a-Ga2O3:O_i, at a site where it rests at charge 0 as a peroxide ion, with O bonded to Ga at 2.14 Å, Ga at 2.16 Å, and O bonded to Ga at 1.84 Å; r2SCAN meta-GGA (remark: a learned potential made the glass; not checked against measurements, and a related check on crystals missed; a single hole may be bound too weakly; one site in one model); correlation energy U including structural relaxation -0.59 eV
interstitial hydrogen near the SiO2/Si(110) heterointerface, bonded to 1 Si (charge +1) or 1 Si (charge -1), 0.2 Å into Si from interface 1; HISS (remark: one site in one model; its depth differs with its charge; the same calculation in HSE06 missed its lab check); effective correlation energy U_eff at charge state 0 -0.68 eV
O-site N in amorphous In-Zn mixed oxide ([In]:[Zn] = 2:1), O site, first-shell In at 2.13, 2.17, 2.18 and 2.24 Å in the undefected cell; HSE06 hybrid DFT (remark: a learned potential made the glass; not checked against measurements, and a related check on crystals missed; a single hole may be bound too weakly; one site in one model); correlation energy U including structural relaxation -0.53 eV
Ga vacancy near the interface of Al2O3 on GaN(0001), 4.2 Å into the GaN from interface 2 (N-face (000-1) GaN against Al2O3), site bonded to 4 N; HSE06 hybrid DFT (remark: one site in one model; the defect moves or rebonds away from this site; includes a wider rearrangement of the stack; not converged with the cell's size; an unsure charge correction; this method missed its lab check); effective correlation energy U_eff at charge state +3 1.03 eV
an O vacancy near the interface of amorphous Al2O3 on β-Ga2O3(-201), 0.7 Å into the amorphous Al2O3 from interface 2, at a site bonded to 2 Al + 2 Ga; HSE06 hybrid DFT (remark: one site in one model; a lower structure may be missing; this method missed its lab check); effective correlation energy U_eff at charge state +1 -0.16 eV
a-In-Ga-O (In:Ga = 1:5) containing an O_i defect, site that forms a peroxide in charge state 0, with one O bonded to Ga at 1.88 Å and In at 2.13 Å and the other to Ga at 1.96 and 1.98 Å; HISS (remark: a learned potential made the glass; not checked against measurements, and a related check on crystals missed; a single hole may be bound too weakly; one site in one model); correlation energy U including structural relaxation -0.23 eV
self-trapped-hole peroxide state (q = +2) in amorphous In2O3, on atoms within a few Å of an O site at the VBM, initial O–In bond lengths 2.06, 2.10 and 2.12 Å; HSE06 hybrid DFT (remark: a learned potential made the glass; not checked against measurements, and a related check on crystals missed; a single hole may be bound too weakly; one site in one model; includes a lasting rearrangement of the glass); correlation energy U including structural relaxation -0.01 eV
silicon dangling bond with two N neighbors and one O neighbor, near the interface between Si(001) and Si4O5N2, at a depth of 4.1 Å in amorphous Si4O5N2 from interface 1; TASK (remark: one site in one model; the same calculation in HSE06 missed its lab check); effective correlation energy U_eff at charge state 0 1.74 eV
V_Si near the interface of Si0.75Ge0.25 grown pseudomorphically on Si(001), z = 7.6 Å into Si0.75Ge0.25, with z = 0 at interface 1, site surrounded by 1 Ge and 3 Si nearest neighbours; TASK (remark: one site in one model; the same calculation in HSE06 missed its lab check); effective correlation energy U_eff at charge state +1 0.00 eV; effective correlation energy U_eff at charge state 0 0.71 eV; effective correlation energy U_eff at charge state -1 0.15 eV
interstitial H atom in the vicinity of the a-Al2O3/a-InGaZn4O7 interface, amorphous InGaZn4O7 layer, 1.2 Å away from interface 1, bonded to 1 oxygen when the charge is +1 and to 1 indium when it is -1; r2SCAN meta-GGA (remark: one site in one model; its depth differs with its charge; the same calculation in HSE06 missed its lab check); effective correlation energy U_eff at charge state 0 -3.13 eV
peroxide O-O bond arising from self-trapping of holes (net charge +2) in InGaZnO4 glass cooled at 270 K ps⁻¹, on atoms within a few Å of an O site at the VBM, initially bonded to Ga (1.86 Å), Zn (1.93 Å) and In (2.09 Å); HISS (remark: a learned potential made the glass; not checked against measurements, and a related check on crystals missed; a single hole may be bound too weakly; one site in one model); correlation energy U including structural relaxation -0.87 eV
C_i near the SiO2/4H-SiC(11-20) interface, amorphous SiO2 side of interface 1, depth 0.9 Å, bound to 1 C and 2 Si in the +2 charge state, 1 C and 2 Si in the -2 state; HSE06 hybrid DFT (remark: one site in one model; includes a wider rearrangement of the stack; its depth differs with its charge; this method missed its lab check); effective correlation energy U_eff at charge state +1 0.74 eV
self-trapped holes (a peroxide at charge +2) in amorphous In-Ga oxide (In:Ga = 2:1), on atoms within a few Å of an O site at the top of the valence band, originally bonded to Ga at 1.81 Å, In at 2.08 Å, In at 2.14 Å; HISS (remark: a learned potential made the glass; not checked against measurements, and a related check on crystals missed; a single hole may be bound too weakly; one site in one model); correlation energy U including structural relaxation -1.41 eV
a Si vacancy near the interface of SiO2 on Si0.75Ge0.25(001) strained to Si, 8.9 Å into the Si0.75Ge0.25 from interface 2, at a site bonded to 1 Ge + 3 Si; HSE06 hybrid DFT (remark: one site in one model; not converged with the cell's size; this method missed its lab check); effective correlation energy U_eff at charge state +1 0.21 eV
interstitial O near the interface of amorphous Al2O3 on amorphous InGaZnO4, 5.0 Å into the amorphous Al2O3 from interface 2, bonded to 2 Al + 1 O at charge 0, bonded to 3 Al at charge -2; TASK (remark: one site in one model; not converged with the cell's size; the same calculation in HSE06 missed its lab check); effective correlation energy U_eff at charge state -1 -0.01 eV
O-site N in amorphous In-Ga mixed oxide ([In]:[Ga] = 1:2), threefold O site in the pristine host, with Ga at 1.83 Å and In at 2.06 and 2.15 Å; HSE06 hybrid DFT (remark: a learned potential made the glass; not checked against measurements, and a related check on crystals missed; a single hole may be bound too weakly; one site in one model); correlation energy U including structural relaxation -1.12 eV
O2_i molecule in a-In-Ga-Zn-O at an In:Ga:Zn atomic ratio of 2:1:1, site: beside a void, form at q = 0: triplet O2, metal bonds: none on the first O, Zn at 2.49 Å on the second O; HISS (remark: a learned potential made the glass; not checked against measurements, and a related check on crystals missed; one site in one model; includes a lasting rearrangement of the glass); correlation energy U including structural relaxation 0.32 eV
V_O near the interface of SiO2 and Si3N4, with SiO2 on top, a-Si3N4 side, 0.4 Å from interface 2, site with 2 Si nearest neighbors; HISS (remark: one site in one model; the same calculation in HSE06 missed its lab check); effective correlation energy U_eff at charge state +1 -1.06 eV
O vacancy in the vicinity of the a-In3GaZn2O8/a-Al2O3 interface, mixed Ga/In/Zn coordination (1/1/1), 2.8 Å inside a-In3GaZn2O8 from interface 2; HISS (remark: one site in one model; includes a wider rearrangement of the stack; not converged with the cell's size; a lower structure may be missing; the same calculation in HSE06 missed its lab check); effective correlation energy U_eff at charge state +1 -1.04 eV
an interstitial O2 molecule in amorphous In-Zn oxide (In:Zn = 1:1), at a site beside a void where it rests at charge 0 as a triplet O2 molecule, with O bonded to no metal, and O bonded to no metal; DD-PBE0 (remark: a learned potential made the glass; not checked against measurements, and a related check on crystals missed; one site in one model); correlation energy U including structural relaxation 0.49 eV
a-In-Zn-O (In:Zn = 1:2) containing an O_i defect, at a site where it rests at charge 0 as a peroxide ion, with O bonded to Zn at 2.00 Å, Zn at 2.07 Å, In at 2.24 Å, and O bonded to In at 2.19 Å, In at 2.51 Å; HSE06 (relaxed in HSE06) (remark: a learned potential made the glass; not checked against measurements, and a related check on crystals missed; one site in one model; a lower form of another sort isn't counted); correlation energy U including structural relaxation -1.47 eV
near-interface O vacancy in Al2O3/Si(001), in a-Al2O3 at a distance of 4.3 Å from interface 1, where the upper Si(001) surface meets Al2O3, at a position bonded to 3 Al; HSE06 hybrid DFT (remark: one site in one model; includes a wider rearrangement of the stack; not converged with the cell's size; an unsure charge correction; a lower structure may be missing; this method missed its lab check); effective correlation energy U_eff at charge state +1 -1.15 eV
nitrogen incorporated in place of oxygen in an amorphous oxide of In, Ga and Zn in the atomic ratio 3:1:1, threefold O site in the pristine host, with Ga at 1.83 Å and In at 2.07 and 2.20 Å; HSE06 (relaxed in HSE06) (remark: a learned potential made the glass; not checked against measurements, and a related check on crystals missed; one site in one model); correlation energy U including structural relaxation 0.43 eV
interstitial oxygen in amorphous indium gallium zinc oxide (In:Ga:Zn = 3:1:2), where the defect of charge 0 is a peroxide species, first O coordinated to Zn at 2.16 Å and In at 2.21 and 2.40 Å, second to In at 2.12 and 2.25 Å; r2SCAN meta-GGA (remark: a learned potential made the glass; not checked against measurements, and a related check on crystals missed; a single hole may be bound too weakly; one site in one model; includes a lasting rearrangement of the glass); correlation energy U including structural relaxation 0.04 eV
Hf-site Ga near the a-HfO2/a-InGaZn4O7 interface, a-HfO2 side, 0.7 Å from interface 1, site with 5 O nearest neighbors; TASK (remark: one site in one model; the same calculation in HSE06 missed its lab check); effective correlation energy U_eff at charge state 0 -0.24 eV
O-site N in amorphous In-Ga mixed oxide ([In]:[Ga] = 3:1), original O-site coordination: 1 Ga + 3 In at 1.85, 2.17, 2.31 and 2.32 Å, respectively; r2SCAN meta-GGA (remark: a learned potential made the glass; not checked against measurements, and a related check on crystals missed; a single hole may be bound too weakly; one site in one model; includes a lasting rearrangement of the glass); correlation energy U including structural relaxation -0.06 eV
nitrogen incorporated in place of oxygen in an amorphous oxide of In, Ga and Zn in the atomic ratio 2:3:1, O site coordinated by one Ga (1.91 Å), two Zn (1.95, 1.98 Å) and one In (2.20 Å) in the pristine host; HISS (remark: a learned potential made the glass; not checked against measurements, and a related check on crystals missed; a single hole may be bound too weakly; one site in one model; includes a lasting rearrangement of the glass); correlation energy U including structural relaxation -0.70 eV
interstitial H near the interfaces of the Hf0.5Zr0.5O2/SiO2 stack on Si(001), 0.3 Å into the amorphous SiO2 from interface 4, the lower (001) face of Si against SiO2, bonded to 1 O at charge +1, bonded to 1 Si at charge -1; r2SCAN meta-GGA (remark: one site in one model; its depth differs with its charge; the same calculation in HSE06 missed its lab check); effective correlation energy U_eff at charge state 0 -1.15 eV
H interstitial near the interface of coherent Si0.5Ge0.5 on Si(001), 8.1 Å from interface 1 toward the Si0.5Ge0.5 bulk, bonded to 1 Ge and 1 Si when q = +1, to 1 Si when q = -1; r2SCAN meta-GGA (remark: one site in one model; the same calculation in HSE06 missed its lab check); effective correlation energy U_eff at charge state 0 -0.49 eV
an O vacancy near the interface of amorphous SiO2 on amorphous InGaZnO4, 2.2 Å into the amorphous InGaZnO4 from interface 1, at a site bonded to 1 Ga + 1 In + 1 Zn; r2SCAN meta-GGA (remark: one site in one model; a lower structure may be missing; the same calculation in HSE06 missed its lab check); effective correlation energy U_eff at charge state +1 -1.14 eV
H_i at the SiO2/Al0.25Ga0.75N interface for both polarities of Al0.25Ga0.75N, 4.8 Å into the Al0.25Ga0.75N from interface 2, the N face, (000-1), of Al0.25Ga0.75N against SiO2, bonded to 1 N at charge +1, bonded to 2 Al + 1 Ga at charge -1; HSE06 hybrid DFT (remark: one site in one model; this method missed its lab check); effective correlation energy U_eff at charge state 0 -2.11 eV
N on O's site in amorphous In-Ga-Zn oxide (In:Ga:Zn = 3:2:1), at an O site originally bonded to Ga at 1.84 Å, In at 2.08 Å, In at 2.11 Å; HISS (remark: a learned potential made the glass; not checked against measurements, and a related check on crystals missed; a single hole may be bound too weakly; one site in one model); correlation energy U including structural relaxation 0.61 eV